PBEsol predicts that a (110) thin film of CuAu5Sn4 (t ≈ 12 Å, outermost Sn atoms replaced with Si) has a mean distance to the nearest neighbour of 2.566 Å, a height between the outermost atoms of 9.771 Å and a distance from a replaced site to the nearest atom of the rest of the film of 2.395 Å. r2SCAN gives the (010) surface of MoPd2Ge3 in Pmc21 (9.3 Å film) a mean distance to the nearest neighbour of 2.504 Å, a distance between the film's outermost nuclei of 8.132 Å and a shortest distance between two atoms of 2.475 Å. r2SCAN predicts that Ba6Sr2Pd(111) in Fm-3m, #225 (slab thickness = 7.2 Å) has a mean distance to the nearest neighbour of 3.379 Å, a distance between the film's outermost nuclei of 3.474 Å and a shortest distance between two atoms of 3.113 Å. r2SCAN gives the (110) surface of MoPAs in C2/m (8.9 Å film) a mean distance to the nearest neighbour of 2.414 Å, a distance between the film's outermost nuclei of 8.258 Å and a shortest distance between two atoms of 2.247 Å. PBEsol gives the (001) surface of Fe2Co3Pt4 in C2/m (7.5 Å film) a mean distance to the nearest neighbour of 2.475 Å, a distance between the film's outermost nuclei of 6.253 Å and a shortest distance between two atoms of 2.450 Å. HSE06 gives Cs2PdS2(010) in Immm, #71 (slab thickness = 14.7 Å) a mean distance to the nearest neighbour of 2.771 Å, a distance between the film's outermost nuclei of 13.82 Å and a shortest distance between two atoms of 2.387 Å. PBEsol gives a (110) thin film of CrRh4 (t_film ≈ 13 Å, surface ∥ parent {210}_cubic, outermost Rh → Cu) a mean distance to the nearest neighbour of 2.580 Å, a height between the outermost atoms of 11.43 Å and a distance from a replaced site to the nearest atom of the rest of the film of 2.498 Å. r2SCAN predicts that Hf2NiGe2(010) in C2/m, #12 (slab thickness = 7.8 Å) has a mean distance to the nearest neighbour of 2.494 Å, a distance between the film's outermost nuclei of 6.404 Å and a shortest distance between two atoms of 2.268 Å. r2SCAN gives AgAuAl2O4(11-20) in P-6m2, #187 (slab thickness = 4.3 Å) a mean distance to the nearest neighbour of 1.865 Å, a distance between the film's outermost nuclei of 3.096 Å and a shortest distance between two atoms of 1.752 Å. r2SCAN+D3(BJ) predicts that a nanosheet of Hf2NbTe2 in I4/mmm, #139 (3L) has a mean distance to the nearest neighbour of 2.936 Å, a height between the outermost atoms of 23.95 Å and a mean spacing of the layers of 8.993 Å. PBEsol predicts that GdZnPO(11-20) in R-3m, #166 (slab thickness = 7.8 Å) has a mean distance to the nearest neighbour of 2.264 Å, a distance between the film's outermost nuclei of 6.215 Å and a shortest distance between two atoms of 2.176 Å. r2SCAN gives NiAl4(110) in I4/mmm, #139 (slab thickness = 3.9 Å) a mean distance to the nearest neighbour of 2.544 Å, a distance between the film's outermost nuclei of 2.117 Å and a shortest distance between two atoms of 2.415 Å. r2SCAN gives Ta6WMo5(001) in Immm, #71 (slab thickness = 13.5 Å) a mean distance to the nearest neighbour of 2.747 Å, a distance between the film's outermost nuclei of 11.33 Å and a shortest distance between two atoms of 2.708 Å. r2SCAN gives RhNi3Si2(110) in Pmc2_1, #26 (slab thickness = 9.6 Å) a mean distance to the nearest neighbour of 2.268 Å, a distance between the film's outermost nuclei of 8.570 Å and a shortest distance between two atoms of 2.203 Å. r2SCAN predicts that AuAg4In(100) in C2/m, #12 (slab thickness = 17.3 Å) has a mean distance to the nearest neighbour of 2.857 Å, a distance between the film's outermost nuclei of 15.81 Å and a shortest distance between two atoms of 2.830 Å. HSE06 predicts that the (11-20) surface of InAl3P2Sb2 in R3m (10.5 Å film) has a mean distance to the nearest neighbour of 2.478 Å, a distance between the film's outermost nuclei of 9.349 Å and a shortest distance between two atoms of 2.304 Å.